crystal	symmetry	case	theory	remark	total spin moment ms of the cell [Bohr magnetons]	largest atomic spin magnetic moment [Bohr magnetons]
Al3As3In2P2	Cm, No. 8	neutral Al-on-P antisite (Al_P) (next to 4 Al), 30-atom host supercell	DFT-r2SCAN	doubtful	0.500	0.073